CoNi2 (P-3m1) / r2SCAN meta-GGA / total magnetic moment per atom: 1.10 μ_B/atom
Mg2Si2As3P (C2, No. 5) / r2SCAN meta-GGA / E_form: -0.45 eV per atom
Zr2Sc2BaSb2S (I4/mmm, No. 139) / r2SCAN meta-GGA / V/N: 25.3 Å³/atom
Zn3Cu3CaN (I4/mmm, No. 139) / r2SCAN meta-GGA / E_form: -0.27 eV per atom
SiC (R3m, No. 160) / HSE06+D3 / E_form: -0.35 eV per atom [experimental value: SiC (phase not stated): formation enthalpy = -15 kcal/mol (298 K)]
Sr3BeO4 (Pbcm), (100) surface / r²SCAN+rVV10 (remark: perhaps lowered by a distortion) / E_surf: 0.83 J/m2
Zr9Li2C6O6 (C2/m, No. 12) / r2SCAN meta-GGA / G-modulus: 81 GPa / E: 202 GPa
Hf3S (Cmcm, No. 63) / r2SCAN meta-GGA / E_form: -0.79 eV per atom